DFT results

[r2SCAN+rVV10] bare Mo(110), reaction Hf(NMe2)4 → Hf(NMe2)3* + NMe2* (Hf(NMe2)4 = tetrakis(dimethylamido)hafnium) at a full inhibitor layer of pyridine (bound by pyridine → C5H4N* + ½ H2; 4.6 per nm²), less one molecule per cell,, 1.54 nm² cell: Bader charge of the reacting Mo atom at the transition state = 0.57 e, Bader charge of the reacting Hf atom at the transition state = 2.39 e, Bader charge of the reacting N atom at the transition state = -1.19 e